{"formula": "Mg2TiGeO6", "sg": "R3", "case": "+3.6% biaxial (0001) strain at constant perpendicular cell length", "xc": "RPBE", "energy relative to the unstrained structure [meV per atom]": 32.97, "average in-plane normal stress (+ tensile, − compressive) [GPa]": 12.62}
{"formula": "CuAl2O2S2", "sg": "Imma", "case": "+1% [010] uniaxial strain", "xc": "SevenNet-l3i5 (machine-learned potential)", "V/N [Å³/atom]": 12.9}
{"formula": "alpha-manganese(II) sulfate", "xc": "LAK", "total magnetic moment per atom [μB per atom]": 0.83}
{"formula": "CuAsF4", "sg": "Cmmm", "case": "under 12 GPa pressure", "xc": "PBEsol", "theoretical band gap E_g [eV]": 0.00}
{"formula": "Hf2Ag", "sg": "I4/mmm", "case": "under 1.5 GPa pressure", "xc": "PBEsol", "lowest optical-branch frequency at the BZ center (negative for an imaginary mode) [cm^-1]": 112.1}
{"formula": "TaOS", "sg": "Cmmm", "case": "under 4 GPa pressure", "xc": "PBE", "V/N [Å³/atom]": 15.3}
{"formula": "PrAu2Al2", "sg": "P4/nmm", "case": "(110) biaxial strain, ε = -1.5%", "xc": "PBEsol", "perpendicular strain ε_⊥ along the (110) normal [%]": 1.679}
{"formula": "PbSnBr4", "sg": "R-3m", "xc": "rev-vdW-DF2", "theoretical density [g/cm^3]": 5.145, "⟨d_NN⟩ [Å]": 3.035, "a-axis lattice constant [Å]": 4.372, "lattice constant c [Å]": 37.76, "mean bond length between the Br site and its 3 nearest neighbours [Å]": 3.035}
{"formula": "spinel tin(IV) nitride", "xc": "PBE", "remark": "without LO-TO splitting", "highest Γ-point phonon frequency [cm^-1]": 700}
{"formula": "TiCo2Ni", "sg": "P4/mmm", "case": "lattice parameters set to FeCo2Ni values", "xc": "PBEsol", "D(E) averaged from about 0.2 eV below to about 0.2 eV above E_F [states/eV per atom]": 0.989, "mean carrier speed at the Fermi energy [10⁵ m/s]": 2.439, "electron spin polarization in an energy window around E_F [%]": -28.92, "maximum local spin moment [μB]": 0.735}
{"formula": "Cu2CoSnS4 (CCoTS)", "sg": "Fmm2", "case": "(001) biaxial strain, ε = -1%", "xc": "PET-OMat-S+D3(BJ) (machine-learned potential)", "energy relative to the unstrained structure [meV per atom]": 0.991, "average in-plane normal stress (+ tensile, − compressive) [GPa]": -0.801}
{"formula": "CaMgPt3O8", "sg": "R3m", "xc": "SevenNet-0 (machine-learned potential)", "heat of formation [eV atom⁻¹]": -1.27}
{"formula": "YMn2Al3", "sg": "P6/mmm", "xc": "PET-OMat-S (machine-learned potential)", "heat of formation [eV atom⁻¹]": -0.31}
{"formula": "TiSi2C3", "sg": "P3m1", "case": "+1% [0001] uniaxial strain", "xc": "PET-OMat-S (machine-learned potential)", "energy relative to the unstrained structure [meV per atom]": 1.197, "uniaxial normal stress (compression negative) [GPa]": 3.485}
{"formula": "IrSb3", "sg": "Im-3", "case": "-1.6% uniaxial strain along [111]", "xc": "r2SCAN", "energy relative to the unstrained structure [meV per atom]": 3.121, "uniaxial normal stress (compression negative) [GPa]": -2.449}
{"formula": "CdHg3STe3", "sg": "Pmm2", "case": "+1.5% [100] uniaxial strain", "xc": "PBE", "lowest optical-branch frequency at the BZ center (negative for an imaginary mode) [cm^-1]": 14.76}
{"formula": "ScNiAs", "sg": "F-43m", "xc": "MACE-MPA-0 (machine-learned potential)", "longitudinal wave velocity of the polycrystalline aggregate [km/s]": 6.123, "transverse elastic wave velocity in the polycrystal [km/s]": 3.365, "Debye temperature derived from elastic moduli [K]": 439.2}
{"formula": "Pb2TiZrO6", "sg": "Amm2", "xc": "MACE-MPA-0 (machine-learned potential)", "remark": "doubtful: it relaxed to a cell whose proportions differ from the given one's by over 8%", "V/N [Å³/atom]": 14.9}
{"formula": "defect chalcopyrite ZnGa2S4", "sg": "I-4", "case": "+1% uniaxial strain along [100]", "xc": "GLLB-SC", "directional harmonic mean hole mass ⟨1/m_h*⟩⁻¹ [m0]": 0.509}
{"formula": "Ta3Nb4TiC4", "sg": "P3m1", "xc": "MACE-MPA-0 (machine-learned potential)", "compression modulus [GPa]": 241}
{"formula": "Sn2GeSiO8", "sg": "Cmm2", "case": "(010) biaxial strain, ε = +3%", "xc": "PBEsol", "V/N [Å³/atom]": 10.9}
{"formula": "LaAlNb2O8", "sg": "C2", "xc": "PBE", "heat of formation [eV atom⁻¹]": -2.85}
{"formula": "CoAl (cobalt aluminide)", "sg": "P213", "xc": "PBEsol", "D(E) averaged from about 0.2 eV below to about 0.2 eV above E_F [states/eV per atom]": 0.776, "Hill-averaged shear modulus G_H [GPa]": 91.72, "isotropic Young's modulus in the Voigt–Reuss–Hill (VRH) scheme [GPa]": 234.9, "C11 [GPa]": 315.4, "C12 [GPa]": 110.1, "C44 [GPa]": 85.07, "experiment": "CoAl (B2, Pm-3m): Young's modulus 294 GPa"}
{"formula": "WS2 (tungsten disulphide)", "case": "atomically thin sheet", "xc": "r2SCAN", "E_vac − E_VBM [eV]": 5.92}
{"formula": "Zr4CBi4", "sg": "I4/mmm", "xc": "HSE03", "theoretical band gap E_g [eV]": 0.00}
{"formula": "BaPb3Al2Nb2O12", "sg": "I4mm", "xc": "PBE", "heat of formation [eV atom⁻¹]": -2.31}
{"formula": "LiCaAlAs2", "sg": "Pmmm", "xc": "PBE", "theoretical density [g/cm^3]": 2.761, "⟨d_NN⟩ [Å]": 2.679, "a-axis lattice constant [Å]": 3.969, "b lattice parameter [Å]": 5.094, "lattice constant c [Å]": 6.659, "mean bond length between the As site and its 4 nearest neighbours [Å]": 2.590}
{"formula": "As3N5", "sg": "Imm2", "case": "(100) biaxial strain, ε = -2.4%", "xc": "SevenNet-0 (machine-learned potential)", "energy relative to the unstrained structure [meV per atom]": 5.992, "average in-plane normal stress (+ tensile, − compressive) [GPa]": -3.562}
{"formula": "ZrMoSiN", "sg": "R3m", "case": "on the lattice of ZrNbSiN", "xc": "LDA", "D(E) averaged from about 0.2 eV below to about 0.2 eV above E_F [states/eV per atom]": 0.772, "mean carrier speed at the Fermi energy [10⁵ m/s]": 2.822}
{"formula": "GaSc3N4", "sg": "P-43m", "xc": "PBE", "theoretical minimum direct energy gap [eV]": 1.944}
{"formula": "AlSb (aluminum antimonide)", "sg": "Cmcm", "case": "+3% axial strain along [010] at fixed cross-section", "xc": "PET-OMat-S (machine-learned potential)", "energy relative to the unstrained structure [meV per atom]": 3.994, "uniaxial normal stress (compression negative) [GPa]": 1.705}
{"formula": "In2GaPSb2", "sg": "I-4m2", "case": "+2% [001] uniaxial strain", "xc": "revTPSS", "V/N [Å³/atom]": 30.0}